Computed values

LiCoPO4 in #148 | rev-vdW-DF2 | ρ: 3.223 g/cc | mean nearest-neighbour distance: 1.654 Å | a-axis lattice constant: 5.010 Å | unit-cell parameter c: 22.88 Å | shortest interatomic distance involving Co: 1.872 Å
BaZrNi10 in #191 | PBE | ρ: 8.060 g/cc | mean nearest-neighbour distance: 2.492 Å | a-axis lattice constant: 4.918 Å | unit-cell parameter c: 8.021 Å | ⟨d_NN⟩ (Ba site, 18-fold coordination): 3.091 Å